Simulation summary

At the r2SCAN level, K diffusing by the vacancy mechanism in Ta2AlC (tantalum aluminum carbide) (P63/mmc) (on the Al sublattice, in a pair with one Al vacancy) (remark: this method missed its lab check; diffusion in real samples may be far faster) shows an E_a for diffusion, equilibrium c_v, vs. bulk Al of 3.43 eV. At the optB86b-vdW on r²SCAN geometries level, Bi diffusing by the vacancy mechanism in Al3Sc intermetallic (Pm-3m) (Al-site species + V_Al pair, chemical-potential range cut off by elemental precipitation or spontaneous vacancies, stability against other compounds not imposed) (remark: the same calculation in r2SCAN missed its lab check; diffusion in real samples may be far faster) shows a diffusion activation energy at the equilibrium vacancy concentration under Al-rich conditions of 1.98 eV and a diffusion activation energy at the equilibrium vacancy concentration under Sc-rich conditions of 1.34 eV. According to optB86b-vdW on r²SCAN geometries, Os diffusing by the vacancy mechanism in HfC (hafnium carbide) (Fm-3m) (Hf-site species + V_Hf pair, chemical-potential range cut off by elemental precipitation or spontaneous vacancies, stability against other compounds not imposed) (remark: the same calculation in r2SCAN missed its lab check; a lower path may be missing; diffusion in real samples may be far faster) has a diffusion activation energy at the equilibrium vacancy concentration under Hf-rich conditions of 12.18 eV and a diffusion activation energy at the equilibrium vacancy concentration under C-rich conditions of 10.76 eV. At the optB86b-vdW on r²SCAN geometries level, Sn migration by the vacancy mechanism in NbN (P-6m2) (on N's site, paired with a vacancy of N, rich limits set by the pure elements or spontaneous vacancies, ignoring other compounds) (remark: the same calculation in r2SCAN missed its lab check; an upper bound; diffusion in real samples may be far faster) shows a diffusion activation energy at the equilibrium vacancy concentration under Nb-rich conditions of 5.16 eV and a diffusion activation energy at the equilibrium vacancy concentration under N-rich conditions of 7.83 eV. At the r2SCAN level, Be diffusing by the vacancy mechanism in Mo3Al intermetallic (Pm-3n) (initial Be substitution on the Mo sublattice with an Mo vacancy, most stable pair places Be on an Al site, chemical-potential bounds set by the pure elements or zero vacancy formation energy, no other compounds considered) (remark: this method missed its lab check; an upper bound; diffusion in real samples may be far faster) shows a diffusion activation energy at the equilibrium vacancy concentration under Mo-rich conditions of 5.41 eV and a diffusion activation energy at the equilibrium vacancy concentration under Al-rich conditions of 5.06 eV. According to r2SCAN, Zr diffusing by the vacancy mechanism in RhSi (rhodium silicide) (Pnma) (Rh-substitutional, in a pair with V_Rh, axes chosen so that c > a > b, rich limits at Δμ_i = 0 or zero vacancy formation energy, whichever is reached first, without other compounds) (remark: this method missed its lab check; may not be converged with the cell's size; an upper bound; diffusion in real samples may be far faster) has a diffusion activation energy at the equilibrium vacancy concentration under Rh-rich conditions of 5.25 eV and a diffusion activation energy at the equilibrium vacancy concentration under Si-rich conditions of 3.55 eV. At the optB86b-vdW on r²SCAN geometries level, Ca migration by the vacancy mechanism in WSi2 (I4/mmm) (on Si's site, paired with a vacancy of Si, rich limits set by the pure elements or spontaneous vacancies, ignoring other compounds) (remark: the same calculation in r2SCAN missed its lab check; may not be converged with the cell's size; diffusion in real samples may be far faster) shows a diffusion activation energy at the equilibrium vacancy concentration under W-rich conditions of 1.98 eV and a diffusion activation energy at the equilibrium vacancy concentration under Si-rich conditions of 2.44 eV. According to RPBE on r²SCAN geometries, Al diffusing by the vacancy mechanism in HfB2 (hafnium boride) (P6/mmm) (Hf-site species + V_Hf pair, chemical-potential range cut off by elemental precipitation or spontaneous vacancies, stability against other compounds not imposed) (remark: the same calculation in r2SCAN missed its lab check; may not be converged with the cell's size; an upper bound; a lower path may be missing; diffusion in real samples may be far faster) has a diffusion activation energy at the equilibrium vacancy concentration under Hf-rich conditions of 9.47 eV and a diffusion activation energy at the equilibrium vacancy concentration under B-rich conditions of 6.54 eV. According to PBEsol on r²SCAN geometries, Fe diffusing by the vacancy mechanism in TiSi (titanium silicide) (Pnma) (Ti-site substitution plus Ti vacancy, b < c < a cell convention, element-rich limits at the elemental phases or spontaneous vacancy onset, ignoring other compounds) (remark: the same calculation in r2SCAN missed its lab check; diffusion in real samples may be far faster) has a diffusion activation energy at the equilibrium vacancy concentration under Ti-rich conditions of 6.31 eV and a diffusion activation energy at the equilibrium vacancy concentration under Si-rich conditions of 4.61 eV. At the r2SCAN level, Ge diffusing by the vacancy mechanism in AuAl2 intermetallic (Fm-3m) (Al-site species + V_Al pair, chemical-potential range cut off by elemental precipitation or spontaneous vacancies, stability against other compounds not imposed) (remark: this method missed its lab check; diffusion in real samples may be far faster) shows a diffusion activation energy at the equilibrium vacancy concentration under Au-rich conditions of 2.07 eV and a diffusion activation energy at the equilibrium vacancy concentration under Al-rich conditions of 2.80 eV. According to RPBE on r²SCAN geometries, Ni diffusing by the vacancy mechanism in ZrSi2 (zirconium silicide) (Cmcm) (on Zr's site, paired with a Zr vacancy, axes c < a < b, rich limits from the pure elements or spontaneous vacancy formation, competing phases ignored) (remark: the same calculation in r2SCAN missed its lab check; diffusion in real samples may be far faster) has a diffusion activation energy at the equilibrium vacancy concentration under Zr-rich conditions of 6.20 eV and a diffusion activation energy at the equilibrium vacancy concentration under Si-rich conditions of 4.54 eV. According to r2SCAN, Hf migration by the vacancy mechanism in Mo3Si (Pm-3n) (on Mo's site, paired with a vacancy of Mo, rich limits set by the pure elements or spontaneous vacancies, ignoring other compounds) (remark: this method missed its lab check; diffusion in real samples may be far faster) has a diffusion activation energy at the equilibrium vacancy concentration under Mo-rich conditions of 5.40 eV and a diffusion activation energy at the equilibrium vacancy concentration under Si-rich conditions of 4.96 eV. According to r2SCAN, Ti migration by the vacancy mechanism in ZrB2 (P6/mmm) (on Zr's site, paired with a vacancy of Zr, rich limits set by the pure elements or spontaneous vacancies, ignoring other compounds) (remark: this method missed its lab check; may not be converged with the cell's size; diffusion in real samples may be far faster) has a diffusion activation energy at the equilibrium vacancy concentration under Zr-rich conditions of 10.98 eV and a diffusion activation energy at the equilibrium vacancy concentration under B-rich conditions of 7.78 eV. According to RPBE on r²SCAN geometries, Li diffusing by the vacancy mechanism in RuSi (ruthenium silicide) (Pm-3m) (Si-site species + V_Si pair, chemical-potential range cut off by elemental precipitation or spontaneous vacancies, stability against other compounds not imposed) (remark: the same calculation in r2SCAN missed its lab check; may not be converged with the cell's size; diffusion in real samples may be far faster) has a diffusion activation energy at the equilibrium vacancy concentration under Ru-rich conditions of 2.41 eV and a diffusion activation energy at the equilibrium vacancy concentration under Si-rich conditions of 2.88 eV. At the RPBE on r²SCAN geometries level, Ca diffusing by the vacancy mechanism in Pd2Si (palladium silicide) (P-62m) (Pd-site species + V_Pd pair, chemical-potential range cut off by elemental precipitation or spontaneous vacancies, stability against other compounds not imposed) (remark: the same calculation in r2SCAN missed its lab check; diffusion in real samples may be far faster) shows a diffusion activation energy at the equilibrium vacancy concentration under Pd-rich conditions of 2.15 eV and a diffusion activation energy at the equilibrium vacancy concentration under Si-rich conditions of 1.16 eV. According to PBEsol on r²SCAN geometries, Fe diffusing by the vacancy mechanism in TaN (tantalum nitride) (P-62m) (Ta-site species + V_Ta pair, chemical-potential range cut off by elemental precipitation or spontaneous vacancies, stability against other compounds not imposed) (remark: the same calculation in r2SCAN missed its lab check; may not be converged with the cell's size; diffusion in real samples may be far faster) has a diffusion activation energy at the equilibrium vacancy concentration under Ta-rich conditions of 6.81 eV and a diffusion activation energy at the equilibrium vacancy concentration under N-rich conditions of 4.12 eV. At the optB86b-vdW on r²SCAN geometries level, Cr diffusing by the vacancy mechanism in Ta2C (tantalum carbide) (P-3m1) (Ta-site species + V_Ta pair, chemical-potential range cut off by elemental precipitation or spontaneous vacancies, stability against other compounds not imposed) (remark: the same calculation in r2SCAN missed its lab check; diffusion in real samples may be far faster) shows a diffusion activation energy at the equilibrium vacancy concentration under Ta-rich conditions of 8.29 eV and a diffusion activation energy at the equilibrium vacancy concentration under C-rich conditions of 7.30 eV. At the r2SCAN level, Pt migration by the vacancy mechanism in NbC (Fm-3m) (on C's site, paired with a vacancy of C, rich limits set by the pure elements or spontaneous vacancies, ignoring other compounds) (remark: this method missed its lab check; diffusion in real samples may be far faster) shows a diffusion activation energy at the equilibrium vacancy concentration under Nb-rich conditions of 3.15 eV and a diffusion activation energy at the equilibrium vacancy concentration under C-rich conditions of 3.21 eV. According to optB86b-vdW on r²SCAN geometries, Sc migration by the vacancy mechanism in Nb (Im-3m) (on Nb's site, paired with a vacancy of Nb) (remark: the same calculation in r2SCAN missed its lab check on differences between solutes) has a Q with thermal equilibrium vacancies of 2.98 eV and an extrinsic diffusion activation energy (fixed vacancy concentration) of 0.18 eV. According to r2SCAN, Mn diffusing by the vacancy mechanism in ZrC (zirconium carbide) (Fm-3m) (Zr-site species + V_Zr pair, chemical-potential range cut off by elemental precipitation or spontaneous vacancies, stability against other compounds not imposed) (remark: this method missed its lab check; a lower path may be missing; diffusion in real samples may be far faster) has a diffusion activation energy at the equilibrium vacancy concentration under Zr-rich conditions of 10.99 eV and a diffusion activation energy at the equilibrium vacancy concentration under C-rich conditions of 9.85 eV. At the r2SCAN level, Ir diffusing by the vacancy mechanism in Re (P63/mmc) (on the Re sublattice, in a pair with one Re vacancy) (remark: this method missed its lab check on differences between solutes) shows a Q with thermal equilibrium vacancies of 5.67 eV and an extrinsic diffusion activation energy (fixed vacancy concentration) of 2.41 eV. According to PBEsol on r²SCAN geometries, Bi diffusing by the vacancy mechanism in TiAl3 intermetallic (I4/mmm) (Al-site species + V_Al pair, chemical-potential range cut off by elemental precipitation or spontaneous vacancies, stability against other compounds not imposed) (remark: the same calculation in r2SCAN missed its lab check; an upper bound; diffusion in real samples may be far faster) has a diffusion activation energy at the equilibrium vacancy concentration under Ti-rich conditions of 2.45 eV and a diffusion activation energy at the equilibrium vacancy concentration under Al-rich conditions of 2.99 eV. At the optB86b-vdW on r²SCAN geometries level, Mg diffusing by the vacancy mechanism in Ni2Al3 intermetallic (P-3m1) (Al-site species + V_Al pair, chemical-potential range cut off by elemental precipitation or spontaneous vacancies, stability against other compounds not imposed) (remark: the same calculation in r2SCAN missed its lab check; an upper bound; diffusion in real samples may be far faster) shows a diffusion activation energy at the equilibrium vacancy concentration under Ni-rich conditions of 2.51 eV and a diffusion activation energy at the equilibrium vacancy concentration under Al-rich conditions of 3.54 eV. At the RPBE on r²SCAN geometries level, Mg diffusing by the vacancy mechanism in MoSi2 (molybdenum silicide) (I4/mmm) (Si-site species + V_Si pair, chemical-potential range cut off by elemental precipitation or spontaneous vacancies, stability against other compounds not imposed) (remark: the same calculation in r2SCAN missed its lab check; may not be converged with the cell's size; diffusion in real samples may be far faster) shows a diffusion activation energy at the equilibrium vacancy concentration under Mo-rich conditions of 2.31 eV and a diffusion activation energy at the equilibrium vacancy concentration under Si-rich conditions of 3.00 eV.